First-principles data

Compound, Case, Theory, Remark, Activation energy for molecular desorption from the Arrhenius equation at 400 °C [eV], log10 of the rate constant for non-dissociative desorption in s⁻¹ at 250 °C, log10 of the rate constant for non-dissociative desorption in s⁻¹ at 400 °C, log10 of the rate constant for non-dissociative desorption in s⁻¹ at 550 °C
bare W(110) surface, "MoCl5 adsorbed on a full inhibitor layer of iodoethane (bound by EtI → C2H4* + I* + ½ H2; 2.7 per nm²), 1.48 nm² cell", transition-state theory on rev-vdW-DF2//r²SCAN+rVV10, "not checked against measurements; it binds more strongly between the inhibitors; the adsorbed precursor is ionized, so this holds only at about one per cell; with estimated vibrations", 1.22, 5.0, 7.7, 9.3